Calculated properties

Calculations on gaseous [Ca(OH)2]2 with PBE0-D3(BJ) yield a shortest Ca-O distance, centre to ligand of 2.017 Å, a maximum Ca-O distance between the central atom and its ligands of 2.231 Å, an IAO charge on the central Ca of 1.86 e, a net Bader charge on the Ca center of 1.64 e and a separation of the two central atoms of 3.406 Å. Calculations on gaseous [Ca(OMe)2]2 with PBE0-D3(BJ) yield a shortest Ca-O distance, centre to ligand of 2.017 Å, a maximum Ca-O distance between the central atom and its ligands of 2.231 Å, an IAO charge on the central Ca of 1.86 e, a net Bader charge on the Ca center of 1.62 e and a separation of the two central atoms of 3.372 Å.